Task: estimate the DFT (r2SCAN) result for CoIn₂Cu (space group P4/mmm, No. 123) (remark: not the ground state).
Answer: mass per unit volume 9.223 g/cc, mean distance to the closest neighbouring atom 2.727 Å, lattice constant a 3.204 Å, unit-cell parameter c 6.176 Å and mean distance between the indium site and the 12 closest atoms 2.877 Å

Task: estimate the DFT (r2SCAN) result for Ba₂SrZnS₄ (space group Cmmm, No. 65).
Answer: mass per unit volume 3.984 g/cc, mean distance to the closest neighbouring atom 2.823 Å, lattice constant a 8.646 Å, cell length b 13.04 Å, unit-cell parameter c 4.110 Å and mean distance between the zinc site and the 6 closest atoms 3.009 Å

Q: What does DFT (r2SCAN) give for AgCu₂Sn₂ (space group P-6m2, No. 187)?
A: The mass per unit volume is 8.076 g/cc, the mean distance to the closest neighbouring atom is 2.614 Å, the lattice constant a is 4.520 Å, the unit-cell parameter c is 5.489 Å and the mean distance between the silver site and the 11 closest atoms is 2.844 Å.

Q: What does hybrid DFT (HSE06) give for Rb₂NaAlF₆ (space group P-3m1, No. 164)?
A: The mass per unit volume is 3.072 g/cc, the mean distance to the closest neighbouring atom is 2.077 Å, the lattice constant a is 6.077 Å, the unit-cell parameter c is 5.661 Å and the mean distance between the sodium site and the 6 closest atoms is 2.288 Å.

Task: estimate the r2SCAN+D3(BJ) result for AlGa₅Te₆ (space group Cm, No. 8).
Answer: mass per unit volume 5.156 g/cc, mean distance to the closest neighbouring atom 2.547 Å, lattice constant a 17.64 Å, cell length b 4.088 Å, unit-cell parameter c 10.55 Å and angle between the a and c axes of the conventional cell 105.0 °

Q: What does DFT (r2SCAN) give for ZrTaZn₄ (space group F-43m, No. 216)?
A: The mass per unit volume is 9.529 g/cc, the mean distance to the closest neighbouring atom is 2.683 Å, the lattice constant a is 7.192 Å and the mean distance between the tantalum site and the 16 closest atoms is 3.014 Å.

Q: What does DFT (r2SCAN) give for SrB2SiS6 (space group P1)?
A: The mass per unit volume is 2.934 g/cc, the mean distance to the closest neighbouring atom is 2.075 Å, the lattice constant a is 5.722 Å, the cell length b is 5.829 Å, the unit-cell parameter c is 5.939 Å and the mean distance between the strontium site and the 21 closest atoms is 3.617 Å.

Q: What does r2SCAN+D3(BJ) give for VWS₄ (space group Amm2, No. 38)?
A: The mass per unit volume is 5.614 g/cc, the mean distance to the closest neighbouring atom is 2.376 Å, the lattice constant a is 12.34 Å, the cell length b is 3.176 Å, the unit-cell parameter c is 5.478 Å and the mean distance between the vanadium site and the 6 closest atoms is 2.351 Å.

Q: What does DFT (r2SCAN) give for BaSrMg (space group Imma, No. 74)?
A: The mass per unit volume is 2.877 g/cc, the mean distance to the closest neighbouring atom is 3.750 Å, the lattice constant a is 7.380 Å, the cell length b is 7.981 Å, the unit-cell parameter c is 9.770 Å and the mean distance between the strontium site and the 12 closest atoms is 4.046 Å.

Task: estimate the DFT (r2SCAN) result for W₁₀CuAg (space group Immm, No. 71).
Answer: mass per unit volume 17.58 g/cc, mean distance to the closest neighbouring atom 2.683 Å, lattice constant a 4.524 Å, cell length b 9.081 Å, unit-cell parameter c 9.243 Å and average distance between Ag and its 14 nearest neighbours 2.951 Å

Task: estimate the DFT (r2SCAN) result for Ti₂SiC (space group P4/mmm, No. 123).
Answer: mass per unit volume 4.244 g/cc, mean distance to the closest neighbouring atom 2.362 Å, average distance between C and its 6 nearest neighbours 2.369 Å and average distance between Si and its 6 nearest neighbours 2.369 Å

Q: What does DFT (r2SCAN) give for Na₂LiO₉ (space group Imm2, No. 44)?
A: The mass per unit volume is 2.363 g/cc, the mean distance to the closest neighbouring atom is 1.577 Å, the lattice constant a is 5.160 Å, the cell length b is 9.265 Å, the unit-cell parameter c is 5.788 Å and the average distance between Li and its 6 nearest neighbours is 2.146 Å.